r2SCAN with HSE06 band edges predicts that an O vacancy defect (Vac_O) in scheelite-type SrMoO4 (remark: further charges may be stable) has a PL band width W(300 K) for electron capture by the +2 state of 0.72 eV.